First-principles data

At the r2SCAN+U+rVV10 level, C9H10CoO9 (space group P-1) shows a number of electrons in occupied 2p states per O atom of 4.8 and an occupied O 2p band center relative to the valence band maximum of -4.26 eV.
According to r2SCAN, ErFO$_3$Se (space group P2$_1$/c, #14) has a number of electrons in occupied 2p states per F atom of 5.6 and an occupied F 2p band center relative to the valence band maximum of -3.47 eV.
According to r2SCAN, FeNbNi (space group Imma, #74) has a number of electrons in occupied 4d states per Nb atom of 4.4, a Nb 4d-band center vs. E$_F$ (occupied states) of -2.36 eV, a number of electrons in occupied 3d states per Fe atom of 6.7, a Fe 3d-band center vs. E$_F$ (occupied states) of -2.90 eV, a number of electrons in occupied 3d states per Ni atom of 8.8 and a Ni 3d-band center vs. E$_F$ (occupied states) of -2.47 eV.
According to r2SCAN, Pd6Ag5Bi (space group Cmmm) has a number of electrons in occupied 6p states per Bi atom of 3.1 and a Bi 6p-band center vs. E$_F$ (occupied states) of -4.35 eV.
At the r2SCAN level, europium digermanide (space group Cmmm, #65) shows a number of electrons in occupied 5d states per Eu atom of 1.7, a Eu 5d-band center vs. E$_F$ (occupied states) of -3.22 eV, a number of electrons in occupied 4f states per Eu atom of 6.8, a Eu 4f-band center vs. E$_F$ (occupied states) of -0.49 eV, a number of electrons in occupied 4s states per Ge atom of 1.3 and a Ge 4s-band center vs. E$_F$ (occupied states) of -8.74 eV.
According to r2SCAN+U+rVV10, Br$_8$Fe$_2$HgRb (space group P$\bar{1}$, #2) has a number of electrons in occupied 4p states per Br atom of 5.5 and an occupied Br 4p band center relative to the valence band maximum of -1.99 eV.
According to r2SCAN, monoclinic gallium sesquiselenide has a number of electrons in occupied 4s states per Ga atom of 1.0, an occupied Ga 4s band center relative to the valence band maximum of -7.22 eV, a number of electrons in occupied 4p states per Ga atom of 1.7, a number of electrons in occupied 4p states per Se atom of 4.4 and an occupied Se 4p band center relative to the valence band maximum of -2.63 eV.
According to r2SCAN, MgMnSb (space group Pnma, #62) has a number of electrons in occupied 3d states per Mn atom of 5.7, a Mn 3d-band center vs. E$_F$ (occupied states) of -3.21 eV, a number of electrons in occupied 5s states per Sb atom of 1.7, a Sb 5s-band center vs. E$_F$ (occupied states) of -10.45 eV, a number of electrons in occupied 5p states per Sb atom of 4.6 and a Sb 5p-band center vs. E$_F$ (occupied states) of -3.70 eV.
At the r2SCAN+rVV10 level, C$_4$H$_{11}$NO$_4$ (space group Pca2$_1$, #29) shows a number of electrons in occupied 2p states per N atom of 3.0 and an occupied N 2p band center relative to the valence band maximum of -6.56 eV.
At the r2SCAN+U level, Fe14O15 (space group P-1) shows a number of electrons in occupied 3d states per Fe atom of 6.1, an occupied Fe 3d band center relative to the valence band maximum of -3.84 eV, a number of electrons in occupied 2p states per O atom of 5.2 and an occupied O 2p band center relative to the valence band maximum of -4.20 eV.
According to r2SCAN+rVV10, C$_{10}$H$_{12}$CuN$_6$S$_2$ (space group P2$_1$/c, #14) has a number of electrons in occupied 1s states per H atom of 0.7, an occupied H 1s band center relative to the valence band maximum of -6.38 eV, a number of electrons in occupied 3p states per S atom of 4.3 and an occupied S 3p band center relative to the valence band maximum of -1.90 eV.
According to r2SCAN+rVV10, C$_{12}$H$_8$CuN$_6$O$_7$ (space group C2/c, #15) has a number of electrons in occupied 3d states per Cu atom of 9.3, an occupied Cu 3d band center relative to the valence band maximum of -2.12 eV, a number of electrons in occupied 2p states per C atom of 2.6, an occupied C 2p band center relative to the valence band maximum of -5.39 eV, a number of electrons in occupied 2p states per O atom of 4.4 and an occupied O 2p band center relative to the valence band maximum of -3.97 eV.
At the r2SCAN+U level, CaNi$_2$O$_4$ (space group P$\bar{1}$, #2) shows a number of electrons in occupied 3d states per Ni atom of 8.1, an occupied Ni 3d band center relative to the valence band maximum of -3.54 eV, a number of electrons in occupied 2p states per O atom of 5.1 and an occupied O 2p band center relative to the valence band maximum of -3.13 eV.
At the r2SCAN+rVV10 level, Cl$_{18}$Cs$_2$Gd$_7$Si (space group R$\bar{3}$, #148) shows a number of electrons in occupied 5p states per Cs atom of 6.0, an occupied Cs 5p band center relative to the valence band maximum of -9.79 eV, a number of electrons in occupied 5d states per Gd atom of 1.5, an occupied Gd 5d band center relative to the valence band maximum of -4.96 eV, a number of electrons in occupied 4f states per Gd atom of 7.1 and an occupied Gd 4f band center relative to the valence band maximum of -6.55 eV.
At the r2SCAN+U level, MnO$_2$Zn (space group I$\bar{4}$2d, #122) shows a number of electrons in occupied 3d states per Zn atom of 9.9, an occupied Zn 3d band center relative to the valence band maximum of -5.00 eV, a number of electrons in occupied 3d states per Mn atom of 5.2, an occupied Mn 3d band center relative to the valence band maximum of -2.03 eV, a number of electrons in occupied 2p states per O atom of 5.3 and an occupied O 2p band center relative to the valence band maximum of -3.37 eV.
At the r2SCAN+U level, CeO$_4$Pu$_2$ (space group Fd$\bar{3}$m, #227) shows a number of electrons in occupied 5d states per Ce atom of 1.2, a Ce 5d-band center vs. E$_F$ (occupied states) of -5.58 eV, a number of electrons in occupied 4f states per Ce atom of 1.3, a Ce 4f-band center vs. E$_F$ (occupied states) of -0.89 eV, a number of electrons in occupied 6d states per Pu atom of 1.2 and a Pu 6d-band center vs. E$_F$ (occupied states) of -5.71 eV.